Relaxed structures from a DFT study of HfCp(NMe2)3 adsorbed on β-Si3N4(0001) with 6.0 OH and 6.0 NH per nm²

They can include metastable forms and reference structures, such as a clean host or a free molecule. Learned potentials proposed many of the starting structures, and made any amorphous part.

A slab (C11H59HfN63O9Si45), relaxed in r2SCAN+rVV10 with the first 60 atoms held:
188
Lattice="13.1581 0 0 -6.5791 11.3953 0 0 0 32" pbc="T T F"
H 10.907 0.976 5
H 6.859 1.361 5
H 1.971 1.461 5
H 4.328 4.775 5
H 0.28 5.159 5
H 8.55 5.26 5
H -2.251 8.573 5
H 6.859 8.957 5
H 1.971 9.058 5
H 4.546 1.866 5.36
H -0.657 2.727 5.36
H 9.268 3.005 5.359
H -2.033 5.664 5.36
H 5.922 6.525 5.36
H 2.689 6.803 5.359
H 4.546 9.463 5.36
H -0.657 10.323 5.36
H -3.89 10.602 5.359
N 8.772 0 6.197
Si 10.487 0.212 6.197
Si 7.731 1.379 6.197
Si 1.52 2.207 6.197
N -0.203 2.392 6.197
N 4.609 2.426 6.197
N 8.752 2.779 6.197
N 2.193 3.798 6.197
Si 3.908 4.011 6.197
Si 1.152 5.177 6.197
Si 8.099 6.006 6.197
N -1.97 6.225 6.197
N 6.376 6.191 6.197
N 2.173 6.577 6.197
N -4.386 7.597 6.197
Si -2.672 7.809 6.197
Si 7.731 8.975 6.197
Si 1.52 9.804 6.197
N -0.203 9.989 6.197
N 4.609 10.023 6.197
N -4.406 10.375 6.197
N 4.386 0 7.649
N 10.985 1.02 7.649
N 1.97 1.372 7.649
N 6.782 1.406 7.649
Si 5.059 1.591 7.649
Si -1.152 2.42 7.649
Si 9.251 3.586 7.649
N -2.193 3.799 7.649
N 4.406 4.818 7.649
N 0.203 5.205 7.649
N 8.549 5.171 7.649
Si -1.52 5.389 7.649
Si 5.427 6.218 7.649
Si 2.672 7.384 7.649
N 4.386 7.597 7.649
N -2.173 8.617 7.649
N 1.97 8.969 7.649
N 6.782 9.003 7.649
Si 5.059 9.188 7.649
Si -1.152 10.017 7.649
Si -3.908 11.183 7.649
N 8.775 0.003 9.123
Si 10.494 0.199 9.099
Si 7.737 1.389 9.102
Si 1.503 2.208 9.099
N -0.222 2.399 9.101
N 4.616 2.408 9.102
N 8.765 2.789 9.097
N 2.192 3.798 9.126
Si 3.915 3.994 9.098
Si 1.16 5.191 9.098
Si 8.085 6.008 9.096
N -1.969 6.209 9.098
N 6.358 6.19 9.1
N 2.19 6.589 9.099
N 8.766 7.595 9.116
Si -2.67 7.801 9.105
Si 7.739 8.987 9.098
Si 1.509 9.807 9.097
N -0.215 9.998 9.1
N 4.619 10.008 9.1
N -4.402 10.39 9.096
N 0.219 5.236 10.55
N 8.52 5.168 10.548
N -2.185 8.598 10.547
N 1.992 8.991 10.54
N 10.997 0.993 10.555
N 1.934 1.373 10.552
N 6.799 1.423 10.559
Si 5.077 1.573 10.563
Si -1.168 2.41 10.561
Si 9.247 3.6 10.558
N 4.417 4.787 10.554
Si -1.506 5.399 10.565
Si 5.417 6.197 10.562
Si 2.676 7.411 10.553
N 6.801 9.029 10.555
Si 5.081 9.184 10.562
Si -1.164 9.991 10.567
Si -3.911 11.198 10.557
N -2.198 11.392 10.637
N -2.192 3.805 10.661
N 4.397 7.593 10.662
N -0.164 9.97 11.941
Si 10.464 0.216 12.018
Si 7.722 1.35 12.033
Si 1.529 2.217 12.016
N -0.175 2.433 11.972
N 4.56 2.431 11.973
N 8.773 2.719 11.959
Si 3.89 4.01 12.018
Si 1.156 5.166 12.011
Si 8.12 6.021 12.006
N -2.011 6.249 11.982
N 6.41 6.211 11.976
N 2.197 6.533 11.964
Si 7.747 8.956 12.012
Si 1.512 9.805 12.013
N 4.571 10.035 11.977
N -4.379 10.331 11.975
N 8.773 7.591 12.142
Si -2.658 7.864 12.067
N 2.189 3.801 12.159
N 2.188 11.385 12.17
H 4.092 1.807 12.631
H 9.552 2.62 12.61
H -0.473 3.163 12.618
H -2.527 5.621 12.598
H 2.983 6.419 12.604
H 6.115 6.947 12.616
H 4.08 9.409 12.615
H -3.553 10.153 12.56
H -0.724 9.677 12.755
H -0.606 5.766 13.107
H 1.872 7.982 13.134
H 1.93 0.409 13.16
H 11.851 1.413 13.205
H 6.019 2.043 13.19
H 8.469 4.213 13.185
H 5.276 5.212 13.191
H 6.02 9.563 13.203
O 10.942 1.082 13.322
O 2.036 1.369 13.312
O 4.369 4.88 13.317
O 0.153 5.175 13.302
O 8.634 5.166 13.311
O -2.21 8.762 13.294
O 2.021 8.933 13.305
O 6.764 8.945 13.325
O 6.774 1.451 13.357
H 5.054 0.074 14.313
H -2.342 8.281 14.724
H -3.853 10.206 14.76
H -1.892 5.95 15.108
C 4.479 0.094 15.229
H 1.915 10.353 15.199
H 9.097 6.75 15.298
H -0.491 7.012 15.312
H 7.309 0.24 15.405
C -3.315 10.812 15.471
C -1.458 6.739 15.731
N -2.349 7.915 15.748
C 1.259 10.841 15.925
C -3.731 7.481 16.043
H -4.413 8.33 16.011
H 1.544 8.186 16.106
C 4.861 0.738 16.43
N 0.334 9.877 16.497
H 5.751 1.33 16.574
H -1.322 6.341 16.739
H 1.89 11.283 16.708
C -3.693 11.046 16.815
C 1.051 8.688 16.947
Hf -1.615 9.688 16.904
H -3.775 7.019 17.031
H -4.583 10.671 17.298
C 3.878 0.463 17.414
H 0.377 7.962 17.421
H 1.819 8.944 17.69
H 3.883 0.811 18.436
H -3.837 8.854 18.699
N -1.742 9.065 18.84
C -3.04 8.829 19.445
H 0.267 9.296 19.421
C -0.702 9.043 19.85
H -3.08 7.842 19.928
H -3.276 9.581 20.213
H -0.62 8.053 20.321
H -0.913 9.766 20.651

A slab (C11H59HfN63O9Si45), relaxed in r2SCAN+rVV10 with the first 60 atoms held:
188
Lattice="13.1581 0 0 -6.5791 11.3953 0 0 0 32" pbc="T T F"
H 10.907 0.976 5
H 6.859 1.361 5
H 1.971 1.461 5
H 4.328 4.775 5
H 0.28 5.159 5
H 8.55 5.26 5
H -2.251 8.573 5
H 6.859 8.957 5
H 1.971 9.058 5
H 4.546 1.866 5.36
H -0.657 2.727 5.36
H 9.268 3.005 5.359
H -2.033 5.664 5.36
H 5.922 6.525 5.36
H 2.689 6.803 5.359
H 4.546 9.463 5.36
H -0.657 10.323 5.36
H -3.89 10.602 5.359
N 8.772 0 6.197
Si 10.487 0.212 6.197
Si 7.731 1.379 6.197
Si 1.52 2.207 6.197
N -0.203 2.392 6.197
N 4.609 2.426 6.197
N 8.752 2.779 6.197
N 2.193 3.798 6.197
Si 3.908 4.011 6.197
Si 1.152 5.177 6.197
Si 8.099 6.006 6.197
N -1.97 6.225 6.197
N 6.376 6.191 6.197
N 2.173 6.577 6.197
N -4.386 7.597 6.197
Si -2.672 7.809 6.197
Si 7.731 8.975 6.197
Si 1.52 9.804 6.197
N -0.203 9.989 6.197
N 4.609 10.023 6.197
N -4.406 10.375 6.197
N 4.386 0 7.649
N 10.985 1.02 7.649
N 1.97 1.372 7.649
N 6.782 1.406 7.649
Si 5.059 1.591 7.649
Si -1.152 2.42 7.649
Si 9.251 3.586 7.649
N -2.193 3.799 7.649
N 4.406 4.818 7.649
N 0.203 5.205 7.649
N 8.549 5.171 7.649
Si -1.52 5.389 7.649
Si 5.427 6.218 7.649
Si 2.672 7.384 7.649
N 4.386 7.597 7.649
N -2.173 8.617 7.649
N 1.97 8.969 7.649
N 6.782 9.003 7.649
Si 5.059 9.188 7.649
Si -1.152 10.017 7.649
Si -3.908 11.183 7.649
N 8.774 0.003 9.121
Si 10.493 0.199 9.098
Si 7.738 1.389 9.102
Si 1.504 2.207 9.099
N -0.222 2.399 9.099
N 4.615 2.408 9.101
N 8.764 2.79 9.097
N 2.192 3.798 9.128
Si 3.915 3.994 9.099
Si 1.161 5.191 9.097
Si 8.085 6.008 9.096
N -1.97 6.21 9.098
N 6.357 6.19 9.101
N 2.19 6.59 9.101
N 8.766 7.596 9.116
Si -2.67 7.803 9.109
Si 7.739 8.988 9.096
Si 1.509 9.807 9.098
N -0.215 9.996 9.1
N 4.618 10.008 9.1
N -4.399 10.389 9.097
N 0.218 5.236 10.548
N 8.521 5.171 10.548
N 1.99 8.992 10.543
N 10.998 0.994 10.551
N 1.932 1.37 10.553
N 6.799 1.426 10.558
Si 5.078 1.573 10.562
Si -1.17 2.411 10.557
Si 9.245 3.602 10.557
N 4.414 4.788 10.555
Si -1.508 5.398 10.562
Si 5.416 6.198 10.563
Si 2.674 7.412 10.557
N -2.187 8.597 10.555
N 6.801 9.032 10.55
Si 5.08 9.185 10.562
Si -1.163 9.989 10.568
Si -3.908 11.196 10.559
N -2.197 11.391 10.637
N -2.194 3.806 10.656
N 4.395 7.594 10.664
N -0.164 9.972 11.941
Si 10.464 0.22 12.016
Si 7.723 1.356 12.032
Si 1.524 2.216 12.015
N -0.178 2.437 11.967
N 4.557 2.432 11.967
N 8.773 2.724 11.958
Si 3.889 4.01 12.018
Si 1.155 5.164 12.007
Si 8.118 6.023 12.007
N -2.013 6.241 11.986
N 6.409 6.211 11.975
N 2.192 6.534 11.968
Si 7.745 8.954 12.009
Si 1.512 9.813 12.014
N 4.568 10.039 11.974
N -4.378 10.331 11.985
N -4.384 7.593 12.145
Si -2.653 7.864 12.083
N 2.187 3.798 12.168
N 2.189 11.391 12.161
H 4.095 1.803 12.623
H 9.55 2.626 12.611
H -0.477 3.169 12.611
H -2.545 5.614 12.591
H 2.976 6.424 12.611
H 6.114 6.949 12.615
H 4.079 9.416 12.617
H -3.561 10.153 12.585
H -0.731 9.708 12.759
H -0.64 5.746 13.047
H 1.924 0.383 13.09
H 11.853 1.416 13.198
H 6.027 2.03 13.216
H 8.462 4.22 13.195
H 5.274 5.21 13.197
H 1.872 8.01 13.172
H 6.003 9.556 13.187
O 10.944 1.089 13.316
O 2.01 1.338 13.303
O 4.367 4.875 13.321
O 0.129 5.172 13.283
O 8.631 5.173 13.315
O -2.19 8.726 13.327
O 6.744 8.933 13.305
O 2.022 8.962 13.321
O 6.789 1.443 13.362
H 4.49 0.65 14.374
H -1.742 7.954 14.636
H 8.537 7.891 15.041
H 0.106 10.903 15.026
H 0.36 6.67 15.101
H -4.678 10.547 15.054
H -1.521 5.518 15.182
H 0.434 8.426 15.268
C 4.346 0.752 15.456
H -3.108 6.247 15.482
H 3.284 0.877 15.644
N -1.479 7.594 15.613
C -0.001 7.52 15.685
H 4.87 1.662 15.773
C -2.064 6.248 15.788
C -4.585 8.512 15.924
C -4.623 9.919 15.928
C -0.248 10.941 16.061
N -1.709 10.984 16.136
H 6.771 0.434 16.532
H 0.15 10.07 16.597
H 0.322 7.405 16.722
H -1.992 5.932 16.831
Hf -2.363 9.25 16.866
C -4.504 8.074 17.271
C -4.547 10.361 17.271
H 8.689 7.046 17.601
H -4.532 11.388 17.602
C -4.487 9.217 18.107
N -1.359 8.986 18.613
H -0.387 10.841 18.774
H -2.278 7.106 18.879
H -4.426 9.218 19.184
C -0.527 9.922 19.343
C -1.613 7.798 19.405
H -0.684 7.253 19.621
H 0.463 9.496 19.558
H -0.983 10.189 20.307
H -2.084 8.042 20.369
